Calculated properties

| crystal | space group | case | theory | remark | result |
|---|---|---|---|---|---|
| clean β-Ga2O3(010) slab | - | surface Ga atom (bonded to 3 O, and to O of the adsorbate; 0.1 Å below the adsorbate-free surface's top heavy atom) beside intact adsorbed acetylacetone (enol), 0.73 nm⁻² coverage | r²SCAN on r²SCAN+rVV10 geometries | the surface is metastable, as it has a lower form; at best metastable, as a reacted form is lower; a bond of the surface opens | Bader charge of Ga (ground state) 1.91 e; Bader charge of Ga (with the core hole, counting its charge) 2.31 e |
| zinc-blende GaAs | - | Ga_As–Si_As complex, net charge -1 e | DFT-r2SCAN | - | Bader charge of Ga (one atom 1.7 Å from the defect's centre) 0.35 e; Bader charge of Ga (one atom 2.0 Å from the defect's centre) 0.01 e; Bader charge of Ga (mean over 2 atoms 3.0 Å from the defect's centre) 0.43 e; Bader charge of Ga (mean over 2 atoms 3.1 Å from the defect's centre) 0.51 e; Bader charge of As (mean over 2 atoms 3.5 Å from the defect's centre) -0.67 e; Bader charge of Ga (one atom 4.1 Å from the defect's centre) 0.44 e |
| wurtzite GaN | P63mc | S on N's site next to Sc on Ga's site, charge +1, atom: Ga with 3 N at 1.91 to 1.92 Å and 1 S at 2.25 Å, 2.3 Å from the defect | DFT-r2SCAN | - | Bader charge of Ga (ground state) 1.55 e; change in the Bader charge of Ga (from the perfect crystal) -0.06 e |